clean Ru(0001) surface, reaction Hf(NMe2)4 → C8H23HfN4* + H* (by C-H scission; Hf(NMe2)4 = tetrakis(dimethylamido)hafnium) at a full inhibitor layer of methanesulfonic acid (bound by MeSO3H → CH3SO3* + ½ H2; 5.7 per nm²), in-plane cell area 1.57 nm², pressure of the gas 10 Pa by transition-state theory on optB88-vdW//r2SCAN+rVV10 (remark: not checked against measurements; a product has no bond to the surface, and might desorb; an inhibitor lifts off the surface, over an unknown barrier; assumes that the H is carried off; includes a rearrangement of the surface; the inhibitors move aside, over an unknown barrier; with estimated vibrations) => log₁₀ of the net reaction rate per surface site (s⁻¹) at 150 °C, side reactions ignored -3.1, log₁₀ of the net reaction rate per surface site (s⁻¹) at 250 °C, side reactions ignored -3.8, log₁₀ of the net reaction rate per surface site (s⁻¹) at 350 °C, side reactions ignored -4.2